Crystal  Space group  System  Theory  Remark  ²⁹Si Fermi contact term [MHz]  ²⁹Si anisotropic HFCC A_aniso (A∥ = A_iso + 2A_aniso) [MHz]
diamond cubic Si  Fd-3m  N interstitial, charge 0, spin 1/2, about Cs symmetry, nucleus: Si with 1 N at 1.78 Å and 4 Si at 2.33 to 2.65 Å, 2.65 Å from the atom with the most spin  DD-PBE0 on HSE06 geometries  rough, as it's sensitive to the k-mesh; the isotropic part lacks core polarization  -18.1  -1.52